gaseous Co(tBu-dad)2, tBu-dad: 1,4-di-tert-butyl-1,4-diazabutadiene by r²SCAN-D4//PBE0-D3(BJ) => energy of the broken-symmetry quartet relative to the doublet 41.6 kJ/mol